## AgGaTeSe in Cc
Boltzmann equation in r2SCAN+rVV10 results
ratio of coherence conductivity κ_c to total lattice thermal conductivity κ_L at 300 K (BTE with the r2SCAN functional): 10.96 %
max/min LTC anisotropy at 300 K (DFT-r2SCAN + BTE): 1.10
lowest directional κ_L at 300 K (r2SCAN, phonon BTE): 0.87 W/(m·K)
average relative linewidth ⟨Γ/ω⟩ at 300 K from the r2SCAN phonon Boltzmann equation: 4.26 %
average κ_lat (r2SCAN+vdW, 300 K): 0.921 W/(m·K)

## B1 strontium monosulfide
DD-RSH-CAM with spin-orbit coupling results
theoretical energy by which the lowest direct gap exceeds the band gap with the DD-RSH-CAM functional: 0.53 eV

## Mn6Fe7 in R-3m, (20-25) surface
r2SCAN results
electron work function: 4.04 eV

## orthorhombic CaAgSb in Pnma, gap: own, wavelength: 365, period: 100, width: 30, height: 150
Meep, on r2SCAN results
ER of the wire-grid polarizer (WGP) at 365 nm: 34.0 dB
wire-grid transmission for the passed polarisation at 365 nm: 66 %